Simulation summary

crystal & symmetry & system & theory & remark & result \\
\hline
SnSiO$_{4}$ & Pmn2$_{1}$ & +1% biaxial strain in the (001) plane, other dimensions held & PET-OMat-S (machine-learned potential) & - & energy relative to the unstrained cell 3.172 meV/atom; mean in-plane stress, positive in tension 4.850 GPa \\
InS & Pnnm & +1.5% shear strain between [100] and [001] & r²SCAN & - & energy relative to the unstrained cell 0.349 meV/atom; shear stress 0.296 GPa \\
CaHBO$_{3}$ & P2$_{1}$/c & +2% biaxial strain in the (001) plane, other dimensions held & MACE-MPA-0 (machine-learned potential) & - & energy relative to the unstrained cell 5.011 meV/atom; mean in-plane stress, positive in tension 3.495 GPa \\
YSeH & P$\bar{6}$m2 & +2.4% uniaxial strain along [11-20], other dimensions held & LDA & - & energy relative to the unstrained cell 5.049 meV/atom; uniaxial stress, positive in tension 4.309 GPa \\
Nb$_{2}$ZrHfO$_{8}$ & P$\bar{4}$m2 & +1.5% biaxial strain in the (001) plane & SevenNet-0 (machine-learned potential) & - & energy relative to the unstrained cell 6.545 meV/atom; mean in-plane stress, positive in tension 6.107 GPa \\
K2TaNbO6 & R3m & -2.25% biaxial strain in the (0001) plane, other dimensions held & PET-OMat-S (machine-learned potential) & - & energy relative to the unstrained cell 14.38 meV/atom; mean in-plane stress, positive in tension -7.869 GPa \\
VTa$_{3}$Ti$_{4}$C$_{8}$ & C2/m & -2.4% uniaxial strain along [001] & r²SCAN & - & energy relative to the unstrained cell 9.877 meV/atom; uniaxial stress, positive in tension -12.69 GPa \\
Tc$_{2}$ThSi$_{2}$ & I4/mmm & +1.6% biaxial strain in the (001) plane, other dimensions held & r2SCAN+SOC & doubtful & energy relative to the unstrained cell 8.891 meV/atom \\
SiO2 & Fddd & +1% uniaxial strain along [100] & BKS (force field) & - & energy relative to the unstrained cell 0.595 meV/atom; uniaxial stress, positive in tension 1.401 GPa \\
1:2 ordered perovskite Nb$_{2}$MgBa$_{3}$O$_{9}$ & - & -3.6% uniaxial strain along [0001], other dimensions held & SevenNet-l3i5 (machine-learned potential) & - & energy relative to the unstrained cell 14.75 meV/atom; uniaxial stress, positive in tension -9.554 GPa \\
Al$_{2}$In$_{3}$BN$_{6}$ & P31m & -0.5% uniaxial strain along [0001] & PBE & - & energy relative to the unstrained cell 0.324 meV/atom; uniaxial stress, positive in tension -1.593 GPa \\
Li2PbSn & P4/mmm & +3% uniaxial strain along [110], other dimensions held & vdW-DF-cx & doubtful & energy relative to the unstrained cell 3.795 meV/atom \\